Computed values

Q: What does ωB97M-V//ωB97X-D3(BJ) give for the gas-phase ion-pair dissociation e⁻ + CoCl2(PH3) → CoCl(PH3)⁺ + Cl⁻ + e⁻ (remark: not checked against measurements)?
A: The thermochemical threshold energy at 0 K is 7.54 eV.

Task: estimate the PBE0-D3(BJ)//ωB97X-D3(BJ) result for the gas-phase dissociative ionization e⁻ + RuF3(OH) → RuF3 + OH⁺ + 2 e⁻ (remark: not checked against measurements; a ground state's spin is unsure).
Answer: thermochemical threshold energy at 0 K 15.68 eV

Q: What does CCSD(T)//ωB97X-D3(BJ) give for the gas-phase dissociative electron attachment e⁻ + CrO2Br → CrOBr⁻ + O (remark: not checked against measurements; a large triples correction; spin-contaminated)?
A: The thermochemical threshold energy at 0 K is 2.89 eV.

Q: What does ωB97M-V//ωB97X-D3(BJ) give for the electron-induced heterolytic dissociation AgCl(CO) → AgCl⁻ + CO⁺ in the gas phase (remark: not checked against measurements)?
A: The thermochemical threshold energy at 0 K is 13.77 eV.

Task: estimate the ωB97M-V//ωB97X-D3(BJ) result for the ionizing collision of an electron with a free RuI(CO)3 molecule producing Ru(CO)3 + I⁺ + 2e (remark: not checked against measurements; includes a large, rough spin-orbit shift).
Answer: thermochemical threshold energy at 0 K 12.90 eV

Q: What does PBE0-D3(BJ)//ωB97X-D3(BJ) give for dissociative ionization of gas-phase Si(GeH3)Cl3 by electron impact to give Si(GeH3)Cl2⁺ + Cl + 2e⁻ (remark: not checked against measurements)?
A: The thermochemical threshold energy at 0 K is 11.79 eV.

Task: estimate the B2GP-PLYP-D3(BJ)//ωB97X-D3(BJ) result for the dipolar dissociation (DD) channel e⁻ + GeH(CF3) → [CF3]⁻ + [GeH]⁺ + e⁻ (gas phase) (remark: not checked against measurements).
Answer: thermochemical threshold energy at 0 K 8.72 eV

Task: estimate the CCSD(T)//ωB97X-D3(BJ) result for the gas-phase dissociative ionization e⁻ + Se(SiMe3)2 → Se(SiMe3) + SiMe3⁺ + 2 e⁻ (remark: not checked against measurements).
Answer: thermochemical threshold energy at 0 K 9.84 eV